DFT results

With DFT-r2SCAN, we obtain for W2Pd2AgAu (Imma) a formation enthalpy of -0.02 eV/atom.
Calculations on ZrSnSe₄ (P2/m, monoclinic) with DFT (LDA) yield a DOS within ~0.2 eV of E_F of 0.287 states/eV per atom.
With DFT-PBEsol, we obtain for Cu₂MnI₄ (Fmm2, orthorhombic) (fixed Cu₂CoI₄ cell) (remark: doubtful) a conduction-band effective mass of 3.19 m0.
With DFT-r2SCAN, we obtain for VZr₅C₆ (C2/m, monoclinic) (fixed HfZr₅C₆ cell) a DOS within ~0.4 eV of E_F of 0.279 states/eV per atom.
Calculations on rock-salt cesium hydride (Fm-3m, cubic) with DFT-PBEsol yield a theoretical density of 3.642 g/cm^3, a mean nearest-neighbor separation of 3.125 angstrom, a unit-cell parameter a of 6.251 angstrom and an average of the 6 shortest interatomic distances from the Cs site of 3.125 angstrom. In the lab, it shows a density of 3.41 g/cm³ (rock salt, X-ray density) and a = 6.376 Å (rock salt, X-ray diffraction).
Calculations on Be₄ZnS₅ (I-4m2, tetragonal) with DFT-r2SCAN yield a formation enthalpy of -1.16 eV/atom.
With DFT-PBEsol, we obtain for UO3 (P212121) (+5.4% shear strain between [100] and [010]) a min. optical phonon freq. at Γ (imag. as negative) of 63.62 cm⁻¹, an ε_∞ (isotropic average) of 6.779 and a polarization-averaged long-wavelength refractive index of 2.604.
Calculations on Y2Zr2O7 (Fd-3m) (+3.6% uniaxial strain along [001], other dimensions held) with DFT-PBEsol yield an E_strained − E_unstrained of 15.42 meV/atom and a σ_uniaxial (tensile > 0) of 10.60 GPa.
Calculations on MgMnTeO₆ (P312, trigonal) with mTASK (remark: not the ground state) yield a highest spin magnetic moment among all atomic sites of 3.118 μ_B.
Calculations on As4Te3S3 (Cm) (+2.4% biaxial strain in the (001) plane) with rev-vdW-DF2 yield an average volume per atom of 25.8 Å^3/atom.
With revTPSS, we obtain for LaCN2Cl (P21/m) (-2.4% biaxial strain in the (001) plane) (remark: doubtful) a harmonic average of the effective mass of holes over crystal directions of 0.922 m0.
With DFT-PBEsol, we obtain for Co₂Ni₂GaSb (P-6m2, hexagonal) (fixed Co₂Au₂GaSb cell) a net spin moment of 0.23 μ_B/atom.